* MnZrF6·5H2O(11-1) (space group C2, #5): r²SCAN+U+rVV10 surface formation energy 0.34 J m-2